reaction Ru(EtCp)(dmpd)* → Ru(CH3C(CH)CHC(CH2)CH3)(EtCp)* + H* on Ru(10-15) precovered with 5.9 NH per nm², 1.69 nm² cell, dmpd: 2,4-dimethylpentadienyl | harmonic transition-state theory on r2SCAN+rVV10//rev-vdW-DF2 (remark: the same calculation in rev-vdW-DF2 missed its lab check on clean surfaces' barriers; the layer rearranges into a higher form than its reference, and a lower one may exist; the search may have missed a lower arrangement of the layer; may be too fast, as any rise to the separated fragments isn't counted) | log10 of the forward rate constant in s⁻¹ (200 °C) 11.9 | log10 of the forward rate constant in s⁻¹ (300 °C) 12.1 | log10 of the forward rate constant in s⁻¹ (400 °C) 12.3 | log10 of the reaction probability per collision from the gas (300 °C, if the layer doesn't block it) 0.0
AlN (aluminium nitride), complex of the aluminum vacancy and yttrium on the aluminum site, charge 0, spin 3/2, about Cs symmetry, nucleus: Al with 4 N at 1.87 to 1.89 Å, 1.89 Å from the atom with the most spin, mean of 2 alike | HSE06 hybrid DFT | quadrupole coupling eQVzz/h of ²⁷Al 4.09 MHz | field-gradient asymmetry η 0.52 | net spin on the atom (in its Voronoi cell) 0.003 electrons | net s spin on the atom (in its PAW sphere) -0.003 electrons | net p spin on the atom (in its PAW sphere) -0.004 electrons | net d spin on the atom (in its PAW sphere) 0.004 electrons
α-cristobalite SiO2(101) with 4.9 single silanols per nm², reaction O-Ni(C5H5)* + N2H4 → O-Ni(NHNH2)* + CpH (co-reactant's ligand exchange; following O-H* + NiCp2 → O-Ni(C5H5)* + CpH; the grafted Ni is bonded to one O of the surface), 1.63 nm² cell | transition-state theory on HSE06-D3(BJ)//r2SCAN+rVV10 (remark: r2SCAN+rVV10 missed its lab check on barriers; the products lie above the transition state) | log10 of the rate constant of crossing the barrier in s⁻¹ (from the adsorbed state, 400 °C) 0.8
a-Ga-Zn-O (cation ratio Ga:Zn = 1:2), O atom (neighbours Ga at 1.78 Å (which has 3 O), Zn at 1.94 Å (4 O), Zn at 2.05 Å (4 O); 2.56 Å from the defect) at an O vacancy (charge +2; the missing O was bonded to 1 Ga and 2 Zn; nearest metals Zn at 2.1 Å, Zn at 2.1 Å, Ga at 2.5 Å, Zn at 2.9 Å and Zn at 3.3 Å) | LAK ΔSCF on r2SCAN geometries (remark: not checked against measurements; a learned potential made the glass; includes a lasting rearrangement of the glass; without the cell's charged background, about 0.2 eV higher per unit of positive charge) | core-level O 1s binding-energy shift (relative to its element's mean in the defect-free film) 0.67 eV
(-111)-oriented monoclinic HfO2 after surface hydroxylation (2.3 × 10¹⁴ terminal and 2.3 × 10¹⁴ bridging OH groups/cm²), C atom (bonded to H, O and 2 C; one of 4 alike) of intact adsorbed Hf(OiPr)4, coverage 0.57 per nm² | r2SCAN+rVV10 | bond length C-H 1.10 Å | bond length C-O 1.41 Å | bond length C-C 1.52 Å | height above the adsorbate-free surface's top heavy atom 3.9 Å
otherwise adsorbate-free GaP(110), reaction Ga(CH3)2* → GaCH3* + CH3* (decomposition of an adsorbed fragment; the group's CH3 moves to a surface Ga atom that is bonded to its site, and its Ga atom bonds to a surface Ga atom that is bonded to its site) at two bonded surface atoms (Ga-CH3 and P-Ga(CH3)2), 1.25 nm² cell | HSE06-D3(BJ)//r2SCAN+rVV10 (remark: not checked against measurements) | reaction energy 0.16 eV
the reaction NH3* + F* → NH2* + HF* on Si-terminated ZrSi2(021) (axes c < a < b) | rev-vdW-DF2 (remark: this method missed its lab check) | activation barrier from the separately adsorbed reactants 1.04 eV
SnF4 (001) surface, reaction Sn* + 4 F* + 2 CH3COOH(g) → Sn vacancy + SnF2(CH3COO)2(g) + 2 HF(g) at a top Sn atom (originally bonded to 6 F), 1.65 nm² cell | rev-vdW-DF2//r2SCAN+rVV10 (remark: r2SCAN+rVV10 missed its lab check on which materials etch) | overall reaction energy per atom removed 2.65 eV
Ge (germanium), complex of a substitutional phosphorus impurity and a substitutional phosphorus impurity, net spin 0 μB at charge +2 and 1 μB at charge +1 | r2SCAN + one-dimensional multiphonon theory with HSE06 coupling (remark: the pair isn't bound at some charges; one charge would lose its carrier to a band; the carrier changes its orbital on the way; from an extrapolated curve; near or past the s-wave limit, so it only shows fast capture; such values missed their lab check badly, and real capture can be far faster) | direct multiphonon capture cross-section at 300 K (electron capture at charge +2) 2e-13 cm²
freestanding (100)-oriented nonpolar Pbcn ZrO2 thin film with a thickness of 6 cation layers, indexed on a 5.0 × 5.6 × 5.2 Å cell, with 1 × (O replaced by NH) on each face per 29 Å² cell | one-shot HSE06 on r2SCAN+rVV10 orbitals and geometries (remark: not checked against measurements) | energy of the crystal that it was cut from relative to the bulk monoclinic (P21/c) phase 108.6 meV per cation
a-Ga-Zn-O (cation ratio Ga:Zn = 1:5), O atom (neighbours Zn at 1.93 Å (which has 4 O), Zn at 1.97 Å (4 O), Zn at 2.02 Å (4 O), Zn at 2.05 Å (4 O)), defect-free, quenched sample 2, 1 eV broadening, energy scale calibrated to ZnO's measured peak | LAK with a full core hole on r2SCAN geometries (remark: such values missed their lab check; a learned potential made the glass) | onset of the O K-edge absorption (where the cross-section reaches 0.25 Mb) 532.22 eV | centroid of the O K-edge absorption (over 528 to 548 eV) 538.26 eV | peak energy of the O K-edge absorption (1st of 2 peaks) 535.0 eV | peak energy of the O K-edge absorption (2nd of 2 peaks) 544.1 eV
second transition state in the aqueous acid hydrolysis of the Si-O bond of Si(OSiH3)F2-OSiH3 (a cluster model of SiO2) by H3O⁺, 4 further explicit waters, etchant at 1 mol/L, associative path; at this point: 2 H transfers | B3LYP-D4/C-PCM | Si-O distance (bond to the leaving group) 1.812 Å | magnitude of the imaginary frequency 428 cm-1
dissociation step *Al(CH3)3 → *Al(CH3)2 + *CH3 on Cl/Rh(211) with 5.6 Cl atoms per nm² already on the surface, 1.07 nm² cell | harmonic transition-state theory on rev-vdW-DF2 (remark: this method missed its lab check on clean surfaces' barriers; a bond is so stretched that an adsorbate may be little more than its pieces; an adsorbed state may be short-lived; it may split as it lands; the saddle has no imaginary mode on a rigid slab; the layer rearranges into a higher form than its reference, and a lower one may exist; may be too fast, as any rise to the separated fragments isn't counted) | log10 of the forward rate constant in s⁻¹ (200 °C) 12.0 | log10 of the forward rate constant in s⁻¹ (300 °C) 12.1 | log10 of the forward rate constant in s⁻¹ (400 °C) 12.2
2H-MoTe2 (P63/mmc) with Nb on 4.17% of the Mo sites (5.4×10²⁰ cm⁻³), bulk layered crystal, periodic array of neutral dopants, at the undoped r2SCAN+rVV10 lattice, no spin-orbit coupling | r2SCAN on r2SCAN+rVV10 geometries (remark: not checked against measurements; the sampled k-points may miss some valleys) | Fermi level below the valence band edge 0.122 eV | Fermi level below the conduction band edge 0.978 eV
reaction AlH2(acac)* → AlH(acac)* + H* on Al/Ru-terminated RuAl(110), acac: acetylacetonate | harmonic transition-state theory on optB88-vdW//rev-vdW-DF2 (remark: the same calculation in rev-vdW-DF2 missed its lab check on barriers) | log10 of the forward rate constant in s⁻¹ (200 °C) 12.0 | log10 of the forward rate constant in s⁻¹ (300 °C) 12.2 | log10 of the forward rate constant in s⁻¹ (400 °C) 12.4 | log10 of the reaction probability per collision from the gas (300 °C) 0.0
amorphous InGaZnO_x (In/Ga/Zn molar ratio 4/1/1), O atom (bonded to 1 In and 3 Zn at 1.92 to 2.12 Å), defect-free, quenched sample 7 | r2SCAN meta-GGA (remark: such values missed their lab check; a learned potential made the glass) | quadrupole coupling C_Q of ¹⁷O 3.47 MHz | field-gradient asymmetry η 0.66
amorphous InGaZnO4 with 6.9 OH per nm², band of the wag of SiH2 bonded to two O (mixed with the antisymmetric Si-O stretch of O bonded to Ga and Si; one mode per cell) at the reacting site after the step O-H* + O-SiH2(NEt2)* → (O)2SiH2* + HNEt2 (earlier: SiH2(NEt2)2 binds at O-H and loses NEt2 as HNEt2), 1.2 nm² cell | rev-vdW-DF2 (remark: not checked against measurements; one small patch, and a learned potential made the glass; the product may have lower forms) | infrared intensity (per cell, field normal to the surface) 0.1 km/mol
parallel-stacked bilayer CaCl2 of CdI2 type with AbC–BcA layer sequence, sites lettered from the bottom, anions in capitals | DFT-LDA (remark: not checked against measurements) | valence band maximum relative to the vacuum above -8.131 eV | conduction band minimum relative to the vacuum above -2.960 eV
α-aluminium oxide, complex of silicon on the aluminum site and magnesium on the aluminum site, in its lowest form at each charge | HSE06 hybrid DFT (remark: the pair may not be bound; its two charges lie on unlike sites or axes; not checked against measurements) | transition level above the valence band top at a hydrostatic volume change of -1.5% (0/-2) 7.540 eV | transition level above the valence band top at a hydrostatic volume change of +1.5% (0/-2) 7.226 eV | transition level above the valence band top at -2% biaxial strain in the (001) plane (0/-2) 7.702 eV | transition level above the valence band top at +2% biaxial strain in the (001) plane (0/-2) 6.825 eV | transition level above the valence band top at -1% strain under uniaxial stress along [100] in the most favourable orientation (0/-2) 7.433 eV | transition level above the valence band top at +1% strain under uniaxial stress along [100] in the most favourable orientation (0/-2) 7.277 eV
reaction Co(iPr-dad)2(g) + AlH(CH3)2(g) → CoAl(s) + 14/3 CH3CCH(g) + 4 HCN(g) + 49/6 H2(g), iPr-dad: 1,4-diisopropyl-1,4-diazabutadiene | rev-vdW-DF2 (remark: this method missed its lab check, putting depositions too far uphill) | electronic reaction energy 16.38 eV | reaction free energy with each gas at 1 bar (200 °C) 3.82 eV | reaction free energy with each gas at 1 bar (300 °C) 1.67 eV | reaction free energy with each gas at 1 bar (400 °C) -0.49 eV
a-In-Ga-O (cation ratio In:Ga = 1:2), In atom (bonded to 5 O at 2.06 to 2.16 Å), defect-free, quenched sample 8 | r2SCAN meta-GGA (remark: such values missed their lab check, which had only other elements; a learned potential made the glass) | quadrupole coupling C_Q of ¹¹⁵In 136 MHz | field-gradient asymmetry η 0.82
an antiparallel bilayer of Bi2Se3 sliding from AbCaB CbAcB to AbCaB AcBaC stacking, sites lettered from the bottom, anions in capitals | rev-vdW-DF2 (remark: the same calculation in r2SCAN+rVV10 missed its lab check; sensitive to the choice of valence shells) | width of a shear domain wall (Frenkel-Kontorova model) 3.31 nm
Pb(C5H7O2)(H2O)3+ = Pb(C5H7O2)(OH) + 2 H2O + H+ (aqueous), ligand, in any protonation state: acetylacetonate | ωB97M-V/SMD//B3LYP-D4 with 12 explicit outer waters plus a DLPNO-CCSD(T) correction found without them (remark: the same calculation in ωB97M-V/SMD missed its lab check; the method's mean absolute error on like measurements is 1.9 log units) | pKa at 25 °C 8.2
NiCl* on Al/Ni-terminated NiAl(110) precovered with 7.5 CH3/nm², 0.94 nm² cell | rev-vdW-DF2 (remark: this method missed its lab check on clean surfaces; the layer rearranges into a lower form than its reference; an adsorbed state may be short-lived) | formation energy (against Ni(s), HCl(g) and H2(g)) -0.53 eV | change in adsorption energy from the clean surface (positive if weaker) -0.05 eV
GaN (gallium(III) nitride), complex of manganese on the gallium site and aluminum on the gallium site, charge 0, spin 2, about Cs symmetry, nucleus: Mn with 4 N at 1.95 to 2.02 Å, part of the defect and with the most spin | PBEsol on HSE06 geometries | net spin on the atom (in its Voronoi cell) 3.555 electrons
ferroelectric orthorhombic (Pca2_1) Hf0.5Zr0.5O2(111) sandwiched between short-circuited Ir(111) electrodes, 6 cation planes thick, ordered alloy, fcc Ir strained to fit the film, abrupt single-domain model, polarization counted from cubic fluorite, with 1/2 O added and 1/2 H added for each outermost cation at its top interface, polarized away from the top interface | RPBE on r2SCAN+rVV10 geometries (remark: not checked against measurements) | shift of the top interface's electron barrier from the stoichiometric interface's 0.41 eV
reaction 3 HfF4(g) + 4 NH3(g) → Hf3N4(s) + 12 HF(g) | r2SCAN+rVV10//rev-vdW-DF2 (remark: this method missed its lab check, putting depositions too far uphill) | electronic reaction energy 10.65 eV | reaction free energy with each gas at 1 bar (200 °C) 7.76 eV | reaction free energy with each gas at 1 bar (300 °C) 7.24 eV | reaction free energy with each gas at 1 bar (400 °C) 6.70 eV
YF3(010), ligand transfer F* + Si(CH3)4 → CH3* + SiF(CH3)3, which hands CH3 to a top Y atom (originally bonded to 8 F), 1.66 nm² cell | r2SCAN+rVV10 | C-Y distance at the transition state (a bond that the reaction forms) 2.52 Å | Si-F distance at the transition state (a bond that the reaction forms) 1.78 Å | Si-C distance at the transition state (a bond that the reaction breaks) 2.51 Å | F-Y distance at the transition state (a bond that the reaction breaks) 2.44 Å | lower bound on the transition state's imaginary frequency 172 cm-1
a-In-Ga-O (cation ratio In:Ga = 2:1), O atom (neighbours Ga at 1.92 Å (which has 6 O), Ga at 1.97 Å (5 O), In at 2.06 Å (5 O); 2.52 Å from the defect) at an O vacancy (charge 0; the missing O was bonded to 2 In and 1 Ga; nearest metals Ga at 1.5 Å, In at 1.9 Å, In at 2.4 Å, In at 3.2 Å and Ga at 3.3 Å) | HSE06 on r2SCAN geometries (remark: such values missed their lab check; a learned potential made the glass) | quadrupole coupling C_Q of ¹⁷O 4.24 MHz | field-gradient asymmetry η 0.48
orthorhombic TiSi2 (titanium disilicide) (Cmcm, #63), rhodium on the titanium site | PBEsol on r2SCAN geometries (remark: not checked against measurements) | solution energy (against bulk Rh and bulk Ti) 1.93 eV
gaseous SnF(hmds), name: (bis(trimethylsilyl)amido)fluorotin | binary-encounter-Bethe (BEB) theory on Hartree-Fock orbitals with an ωB97M-V threshold (remark: not checked against measurements) | total electron-impact ionization cross section at 10 eV 0.239 Å² | total electron-impact ionization cross section at 12 eV 1.02 Å² | total electron-impact ionization cross section at 15 eV 3.38 Å² | total electron-impact ionization cross section at 20 eV 10.1 Å² | total electron-impact ionization cross section at 30 eV 19.7 Å² | total electron-impact ionization cross section at 50 eV 27.6 Å²
(CH3)2NNH2* → CH3N(CH2)NH2* + H* on Cp-precovered Ir(111) (1.9 Cp/nm²), 1.61 nm² cell | harmonic transition-state theory on optB88-vdW//rev-vdW-DF2 (remark: the same calculation in rev-vdW-DF2 missed its lab check on clean surfaces' barriers; the layer has a lower arrangement that the search missed; any barrier to entering the layer is left out; may be too fast, as any rise to the separated fragments isn't counted) | log10 of the reaction probability per collision from the gas (300 °C, if the layer doesn't block it) -0.2